{"compound": "Sc3GaO", "space_group": "P6_3/mmc", "method": "HSE06 hybrid DFT", "density of states within about 0.2 eV of the Fermi level [states/eV per atom]": 0.791}
{"compound": "CuTiGe", "space_group": "P6_3mc", "method": "WC", "density of states within about 0.2 eV of the Fermi level [states/eV per atom]": 0.486}
{"compound": "Ba2Au3", "space_group": "R-3m", "method": "DFT-LDA", "density of states within about 0.2 eV of the Fermi level [states/eV per atom]": 0.527}
{"compound": "Ta2S3", "system": "(110) film, about 11 Å thick, with Mo for the outermost Ta", "method": "v2-sregTM", "density of states within about 0.2 eV of the Fermi level [states/eV per atom]": 0.318, "spin polarisation near the Fermi level [%]": 11.07, "largest spin moment on one atom [μB]": 0.537}
{"compound": "SrMgAg2Ga2", "system": "slab cut parallel to the (10-10) plane, ≈12 Å thick, Ag → Au substitution at the outermost Ag sites", "method": "r2SCAN meta-GGA", "remark": "doubtful", "density of states within about 0.2 eV of the Fermi level [states/eV per atom]": 0.486}
{"compound": "Ag4CuIn", "space_group": "P3m1", "system": "(11-20) surface, 8.8 Å film", "method": "vdW-DF2", "remark": "doubtful", "density of states within about 0.2 eV of the Fermi level [states/eV per atom]": 0.428}
{"compound": "CaNi2In2", "space_group": "C2/m", "method": "r2SCAN meta-GGA", "density of states within about 0.2 eV of the Fermi level [states/eV per atom]": 0.607}
{"compound": "AuAg2(100) surface", "space_group": "Immm", "system": "7.1 Å slab", "method": "HSE06 hybrid DFT", "remark": "doubtful", "density of states within about 0.2 eV of the Fermi level [states/eV per atom]": 0.328}
{"compound": "CaZr5N6", "system": "slab cut parallel to the (010) plane, ~15 Å thick ({110} of the parent cubic lattice), outermost N replaced by As", "method": "DFT-LDA", "density of states within about 0.2 eV of the Fermi level [states/eV per atom]": 0.375}
{"compound": "CaLaAuZn(110) surface", "space_group": "F-43m", "system": "10.3 Å slab", "method": "r²SCAN+SOC", "density of states within about 0.2 eV of the Fermi level [states/eV per atom]": 0.765}
{"compound": "Ru2CoCuAl2(110) surface", "space_group": "P4/mmm", "system": "8.2 Å slab", "method": "HSE06 hybrid DFT", "density of states within about 0.2 eV of the Fermi level [states/eV per atom]": 0.398}
{"compound": "TiIrCoSi", "space_group": "F-43m", "method": "DFT (PBEsol)", "remark": "not the ground state", "density of states within about 0.2 eV of the Fermi level [states/eV per atom]": 0.275, "mean Fermi velocity [10⁵ m/s]": 1.840, "spin polarisation near the Fermi level [%]": 8.73, "shear modulus (Hill average) [GPa]": 74.54, "Young's modulus (Hill average) [GPa]": 202.5, "elastic constant C11 [GPa]": 293.4}